Simulation summary

Pd₈CuBi₂ (C2/m) by DFT-r2SCAN => Re ε_r at 633 nm wavelength -7.3, imaginary dielectric function ε_2(633 nm) 18
Li₂Y₂Ge₃ (Cmcm) by DFT-r2SCAN => Re ε_r at 633 nm wavelength 10, imaginary dielectric function ε_2(633 nm) 19